According to RPBE-D3//r2SCAN+rVV10, TiCl4/4H-SiC(11-20) (bare) (intact molecule, surface coverage 0.93 nm^-2) (remark: the same calculation in r2SCAN+rVV10 missed its lab check) has an adsorption energy E_ads (negative = exothermic) of -2.77 eV. According to r2SCAN+rVV10, HF on an otherwise clean Ni(100) surface (intact molecule, surface coverage 1.04 nm^-2) (remark: this method missed its lab check) has an adsorption energy E_ads (negative = exothermic) of -0.33 eV. At the ωB97M-V//r2SCAN+rVV10 level, SiMeCl3 adsorbed on α-cristobalite SiO2(101) with 4.9 single silanols per nm² (coverage 0.61 per nm², intact) (remark: the same calculation in r2SCAN+rVV10 missed its lab check) shows an adsorption energy E_ads (negative = exothermic) of -0.51 eV. At the vdW-DF2 level, benzotriazole adsorbed on bare Mo(110) (intact molecule, surface coverage 0.89 nm^-2) (remark: the same calculation in r2SCAN+rVV10 missed its lab check) shows an adsorption energy E_ads (negative = exothermic) of -1.61 eV. At the RPBE-D3//r2SCAN+rVV10 level, H2O adsorbed on an amorphous HfO2 surface carrying 6.7 F per nm² (intact molecule, surface coverage 0.84 nm^-2) (remark: not checked against measurements; one small patch, and a learned potential made the glass; the surface is metastable, as it has a lower form; a bond of the surface opens) shows an adsorption energy E_ads (negative = exothermic) of -1.08 eV. According to HSE06-D3//r2SCAN+rVV10, atomic chlorine adsorbed on the GaAs(110) surface with one OH on each topmost Ga atom and one H on each topmost As atom (adsorbate loading of 0.74 per nm²) (remark: not checked against measurements; a bond of the surface opens) has an adsorption energy E_ads (negative = exothermic) of -2.44 eV and an adsorption energy referenced to half a gas-phase Cl2 molecule of -1.13 eV. According to r2SCAN+rVV10//rev-vdW-DF2, Al(C2H5)3* on Al/Ni-terminated NiAl(110) precovered with 4.3 CO/nm² (0.94 nm² of surface per periodic cell) (remark: the same calculation in rev-vdW-DF2 missed its lab check on clean surfaces; it may split as it lands) has an E_ads (negative if bound) of -1.42 eV and an adsorption energy penalty vs. the clean surface (positive = weaker binding) of -0.05 eV. According to r2SCAN+rVV10, H2O2 adsorbed on bare rutile TiO2(110) (coverage 0.87 per nm², intact) (remark: depends on the slab's thickness) has an adsorption energy E_ads (negative = exothermic) of -1.24 eV. At the rev-vdW-DF2 level, (3-aminopropyl)triethoxysilane adsorbed on bare RuO2(110) (intact molecule, surface coverage 0.85 nm^-2) (remark: the same calculation in r2SCAN+rVV10 missed its lab check; at best metastable, as a reacted form is lower in r2SCAN+rVV10) shows an adsorption energy E_ads (negative = exothermic) of -3.65 eV. According to RPBE//rev-vdW-DF2, SiH3I on the mixed nickel/silicon-terminated NiSi (111) surface (remark: the same calculation in rev-vdW-DF2 missed its lab check) has an E_ads (negative if bound) of 0.12 eV and a formation energy relative to SiH4(g), HI(g) and H2(g) of -0.49 eV. According to HSE06-D3//r2SCAN+rVV10, PhSH adsorbed on Si0.5Ge0.5(100)-(2×1), with one H on each dimer atom (intact molecule, surface coverage 0.82 nm^-2) (remark: not checked against measurements; one random arrangement of the alloy) has an adsorption energy E_ads (negative = exothermic) of -0.57 eV. According to r2SCAN+rVV10, HfCl4(ads) on β-Si3N4(10-10), surface termination 4.5 NH2/nm² + 4.5 NH/nm² (intact molecule, surface coverage 0.76 nm^-2) (remark: not checked against measurements) has an adsorption energy E_ads (negative = exothermic) of -2.13 eV. According to rev-vdW-DF2//r2SCAN+rVV10, atomic Cl adsorbed on bare diamond(100), with symmetric dimers (2×1) (adsorbate loading of 0.99 per nm²) (remark: the same calculation in r2SCAN+rVV10 missed its lab check) has an adsorption energy E_ads (negative = exothermic) of -3.08 eV and an adsorption energy referenced to half a gas-phase Cl2 molecule of -1.67 eV. According to ωB97M-V//r2SCAN+rVV10, GaMe3 adsorbed on fluorinated wurtzite ZnO(10-10), with 11.9 F per nm² (intact molecule, surface coverage 0.75 nm^-2) (remark: not checked against measurements; partly dissociated, with a bond stretched by over 18%; the surface is metastable, as it has a lower form; at best metastable, as a reacted form is lower in r2SCAN+rVV10; a bond of the surface opens) has an adsorption energy E_ads (negative = exothermic) of -0.96 eV. According to RPBE//rev-vdW-DF2, cyclo[CH2CH2CH2CH2CH2CH2] adsorbed on N/Ti-terminated TiN(100) (remark: the same calculation in rev-vdW-DF2 missed its lab check) has an E_ads (negative if bound) of 0.28 eV and a formation energy referenced to gas-phase CH4 and H2 of 5.00 eV. At the r2SCAN+rVV10 level, N2O adsorbed on bare bixbyite In2O3(111) (coverage 0.56 per nm², intact) shows an adsorption energy E_ads (negative = exothermic) of -0.48 eV. At the r2SCAN+rVV10//rev-vdW-DF2 level, CH4 adsorbed on Si-terminated ZrSi2(021) (axes c < a < b) (remark: the same calculation in rev-vdW-DF2 missed its lab check) shows an E_ads (negative if bound) of -0.13 eV. At the optB88-vdW//rev-vdW-DF2 level, H-precovered Rh(111) (5.1 H per nm²) with adsorbed Rh(CH2CHCH2)3 (1.57 nm² of surface per periodic cell) (remark: the same calculation in rev-vdW-DF2 missed its lab check on clean surfaces) shows an E_ads (negative if bound) of -1.33 eV. According to optB88-vdW//rev-vdW-DF2, CH3Cl on the mixed aluminum/rhodium-terminated RhAl (110) surface (remark: the same calculation in rev-vdW-DF2 missed its lab check) has an E_ads (negative if bound) of -0.49 eV and a formation energy relative to CH4(g), HCl(g) and H2(g) of 0.34 eV. According to rev-vdW-DF2, H2O adsorbed on Si/Ti-terminated C54-TiSi2(131) (axes a < b < c) (remark: this method missed its lab check) has an E_ads (negative if bound) of -1.12 eV. At the RPBE-D3//r2SCAN+rVV10 level, B2H6 on the hydroxylated (0001) surface of hexagonal La2O3 carrying 10.0 OH groups per nm² (intact molecule, surface coverage 0.83 nm^-2) (remark: not checked against measurements; one of several forms of this termination; the surface is metastable, as it has a lower form; at best metastable, as a reacted form is lower in r2SCAN+rVV10) shows an adsorption energy E_ads (negative = exothermic) of -0.39 eV. At the ωB97M-V//r2SCAN+rVV10 level, SiMe3(NMe2) adsorbed on GaN(0001), with NH2 on three in four of the top Ga atoms and NH3 on the rest (intact molecule, surface coverage 0.95 nm^-2) (remark: not checked against measurements; the slab has an unscreened polarization field) shows an adsorption energy E_ads (negative = exothermic) of -0.67 eV. According to rev-vdW-DF2//r2SCAN+rVV10, Ti(NMe2)4 adsorbed on a free monolayer of MoS2, with one top S in 16 missing (intact molecule, surface coverage 0.72 nm^-2) (remark: not checked against measurements; the gap nearly closes, so it's sensitive to the cell and method) has an adsorption energy E_ads (negative = exothermic) of -0.73 eV. According to r2SCAN+rVV10, BI3/hydroxylated α-Al2O3(0001), bridging OH density 15.3 nm⁻² (intact molecule, surface coverage 0.73 nm^-2) (remark: not checked against measurements; a bond of the surface opens) has an adsorption energy E_ads (negative = exothermic) of -1.73 eV.